First-principles data

Calculations on Hf$_3$Mn$_2$Pt (P4/mmm, No. 123) with DFT-r2SCAN yield a B$_0$ of 184 GPa.

With DFT-r2SCAN, we obtain for BaCaAu (Pbca, No. 61) a formation enthalpy of -0.60 eV atom⁻¹.

Calculations on C$_{10}$H$_{12}$MnN$_2$O$_6$ (C2/c, No. 15) with r2SCAN+rVV10 yield an elastic modulus c$_{11}$ of 34.3 GPa, an elastic modulus c$_{12}$ of 7.8 GPa, an elastic modulus c$_{13}$ of 19.5 GPa, an elastic modulus c$_{22}$ of 37.8 GPa, an elastic modulus c$_{23}$ of 28.6 GPa and an elastic modulus c$_{33}$ of 107 GPa.

With r2SCAN+rVV10, we obtain for (Br5)(AsF6) (C2/c) an As–F nearest-neighbor distance of 1.73 Å and a shortest Br–Br distance of 2.29 Å.

With DFT-r2SCAN, we obtain for LaCuZn3 (P63/mmc) a formation enthalpy of -0.26 eV atom⁻¹.

With DFT-r2SCAN, we obtain for ordered Hf$_{0.5}$Zr$_{0.5}$Au$_3$ (C2/m, No. 12) a partial DOS of Hf 5d states at E$_F$ per eV and Hf atom of 1.03, a partial DOS of Zr 4d states at E$_F$ per eV and Zr atom of 1.22 and a partial DOS of Au 5d states at E$_F$ per eV and Au atom of 0.091.

With r2SCAN+rVV10, we obtain for BaBiAs (C2/m, No. 12) an electron occupation of the 4s subshell per arsenic atom of 1.8, an occupied As 4s band centre relative to E$_F$ of -9.99 eV, an electron occupation of the 4p subshell per arsenic atom of 4.2 and an occupied As 4p band centre relative to E$_F$ of -2.04 eV.

With DFT-r2SCAN, we obtain for Zr2Pd3Cu4 (C2/m) a partial DOS of Zr 4d states at E$_F$ per eV and Zr atom of 0.71, a partial DOS of Pd 4d states at E$_F$ per eV and Pd atom of 0.17 and a partial DOS of Cu 3d states at E$_F$ per eV and Cu atom of 0.069.

With DFT-r2SCAN, we obtain for LaZrO2N (Pnma) a G-modulus of 93.7 GPa, a Young's modulus of 240 GPa, a lateral contraction ratio ν of 0.28, a ρ of 6.51 g cm⁻³, a bulk modulus B of 180 GPa and a universal anisotropy index (5G_V/G$_R$ + K$_V$/K$_R$ − 6) of 0.27.

Calculations on Ag3TeSe3Br (R3m) with r2SCAN+rVV10 yield a density-of-states mass of conduction electrons of 0.23 mₑ, a 300 K effective density of conduction-band states N$_C$ of 2.7e+18 per cm³, a spacing of the two lowest CBs of 0.29 eV, a m$_h$* of 0.90 mₑ, a density of states effective mass of holes of 0.85 mₑ and a valence band effective density of states N$_v$ at 300 K of 2e+19 per cm³.

With DFT-r2SCAN, we obtain for La$_2$PH$_3$ (P$\bar{3}$m1, No. 164) an electron band mass of 0.36 mₑ.

Calculations on Cs3PuO4(OH)2·3H2O (C2/c) with r2SCAN+U yield an on-site magnetic moment m_Pu of 0.96 μ_B.